Simulation summary

r²SCAN+rVV10 run on CuScTe2 (P3m1) finished: mass density = 5.91 g/cm3, E_compound − E_competing phases = 36 meV per atom, E_coh per atom = 4.23 eV atom⁻¹
r²SCAN run on manganese aluminum silicide MnAlSi (C2/c) finished: average volume per atom = 12 Å³ per atom
HSE06 run on Rb2GaO2F (Pna21) finished: computed smallest valence-to-conduction band separation at the same k-point = 4.11 eV, computed band gap with SOC = 4.11 eV
r²SCAN run on yttrium scandium sulfide YScS3 (Fddd), (100)-oriented surface finished: surface energy σ = 0.5 J/m^2
r²SCAN run on Zr5Os4 intermetallic (I-43m) finished: shear modulus = 84 GPa, Young's modulus = 219 GPa
r²SCAN run on tungsten molybdenum carbide WMo2C3 (P63/mmc) finished: net magnetization = 0.0 μB/atom
r²SCAN run on thallium aluminum nitride TlAl2N2 (P3m1) finished: computed bandgap energy = 0.0 eV
r²SCAN+rVV10 run on PdGaOsAsTe2 (P21/c) finished: computed bandgap energy = 0.5 eV
r²SCAN run on lanthanum magnesium oxide La2MgO2 (I4/mmm) finished: incompressibility = 42 GPa
r²SCAN run on Li2CdGeS4 (I-4) finished: shear modulus = 18 GPa, Young's modulus = 47 GPa
r²SCAN run on LiCuAl (P3m1) finished: E_compound − E_competing phases = -4 meV per atom, density of states at the Fermi energy = 0.21 per eV per atom
DD-r²SCANH with spin-orbit coupling run on YBi2O4I (P4/mmm) finished: Eg^dir − Eg (DD-r2SCANH) = 0.27 eV
r²SCAN run on titanium vanadium germanide TiV4Ge3 (I4/mcm) finished: mass density = 6.72 g/cm3, E_compound − E_competing phases = 71 meV per atom, E_coh per atom = 4.81 eV atom⁻¹, density of states at the Fermi energy = 0.65 per eV per atom
r²SCAN+rVV10 run on sodium tin phosphide NaSnP (P63mc) finished: ΔEf = -0.4 eV atom⁻¹
r²SCAN+rVV10 run on MgCd2Se2S (Cmc21) finished: hydrogenic donor binding energy = 37.5 meV, effective donor Bohr radius aD = 23.1 Å, static relative permittivity εr screening a point charge = 8.3
r²SCAN run on Ho2ScNi2 intermetallic (R-3), (0001)-oriented surface, nonmagnetic calculation finished: work function = 3.1 eV